Computed values

Q: What does r²SCAN give for ordered In0.8Ga0.2Sb (Imm2) (remark: without LO-TO splitting)?
A: The highest Γ-point phonon frequency is 202 cm⁻¹.

Task: estimate the PBEsol result for LiCo2GaO4 (I-42m) (remark: without LO-TO splitting).
Answer: highest Γ-point phonon frequency 601 cm⁻¹

Q: What does PET-OMAD-S (machine-learned potential) give for CaZnGa2Al (I-4m2) (biaxially strained by +3% in the (001) plane) (remark: without LO-TO splitting)?
A: The highest Γ-point phonon frequency is 262 cm⁻¹.

Q: What does PBEsol give for AgCuZnGeSe4 (I-4) (remark: without LO-TO splitting)?
A: The highest Γ-point phonon frequency is 245 cm⁻¹.

Task: estimate the r2SCAN+D3(BJ) result for SnPtS2Se2 (P3m1) (remark: without LO-TO splitting).
Answer: highest Γ-point phonon frequency 335 cm⁻¹

Q: What does rVV10 give for ordered GeS1.5Te0.5 (Pmn2_1) (remark: without LO-TO splitting)?
A: The highest Γ-point phonon frequency is 365 cm⁻¹.

Q: What does PBEsol give for Ca3Pd2 (Immm) (remark: without LO-TO splitting)?
A: The highest Γ-point phonon frequency is 212 cm⁻¹.

Task: estimate the r²SCAN result for AgAlCl4 (I-4) (remark: without LO-TO splitting).
Answer: highest Γ-point phonon frequency 484 cm⁻¹

Q: What does PBEsol give for ordered Ge0.75Si0.25O2 (Cmmm) (remark: without LO-TO splitting)?
A: The highest Γ-point phonon frequency is 845 cm⁻¹.

Task: estimate the PBEsol result for Ta7Cr (Cmmm) (remark: without LO-TO splitting).
Answer: highest Γ-point phonon frequency 210 cm⁻¹

Task: estimate the PET-OMat-S (machine-learned potential) result for InGa5P3As3 (P3m1) (remark: without LO-TO splitting).
Answer: highest Γ-point phonon frequency 346 cm⁻¹

Task: estimate the PBEsol result for InBPSb (P21/m) (remark: without LO-TO splitting).
Answer: highest Γ-point phonon frequency 837 cm⁻¹

Task: estimate the PET-OMAD-S (machine-learned potential) result for ordered CaTiSn0.5Si0.5O5 (C2) (remark: without LO-TO splitting).
Answer: highest Γ-point phonon frequency 901 cm⁻¹

Q: What does HSE12 give for YInCO (R-3m) (remark: without LO-TO splitting)?
A: The highest Γ-point phonon frequency is 603 cm⁻¹.

Task: estimate the SOGGA result for Cu2HgSnTe4 (I-42m) (remark: without LO-TO splitting).
Answer: highest Γ-point phonon frequency 188 cm⁻¹

Task: estimate the PET-MAD-S 1.6 (machine-learned potential) result for TiTaNbIr (F-43m) (biaxially strained by -1% in the (001) plane) (remark: without LO-TO splitting).
Answer: highest Γ-point phonon frequency 240 cm⁻¹

Task: estimate the r2SCAN+D3(BJ) result for 1T-SiTe2 (under uniaxial strain of +2% in the [11-20] direction, other dimensions fixed) (remark: without LO-TO splitting).
Answer: highest Γ-point phonon frequency 331 cm⁻¹

Q: What does vdW-DF2 give for La2Rh3Ge (R-3m) (remark: without LO-TO splitting)?
A: The highest Γ-point phonon frequency is 203 cm⁻¹.

Task: estimate the PBEsol result for In4AlP4Sb (R3m) (remark: without LO-TO splitting).
Answer: highest Γ-point phonon frequency 418 cm⁻¹

Q: What does PET-MAD-S 1.6 (machine-learned potential) give for Sn2GeC5 (Pm) (remark: without LO-TO splitting)?
A: The highest Γ-point phonon frequency is 1740 cm⁻¹.

Q: What does PBEsol give for ordered HfPtZn0.5Hg0.5 (C2/m) (ε_biax = +1.6% in the (001) plane, all other strains zero) (remark: without LO-TO splitting)?
A: The highest Γ-point phonon frequency is 196 cm⁻¹.

Q: What does PBEsol give for Cs2TeI4 (I4/mmm) (remark: without LO-TO splitting)?
A: The highest Γ-point phonon frequency is 134 cm⁻¹.

Q: What does PBEsol give for Th2P2Se (P-3m1) (remark: without LO-TO splitting)?
A: The highest Γ-point phonon frequency is 262 cm⁻¹.

Q: What does PBEsol give for KAgSe (P4/nmm) (+5.4% [001]/[110] shear strain) (remark: without LO-TO splitting)?
A: The highest Γ-point phonon frequency is 152 cm⁻¹.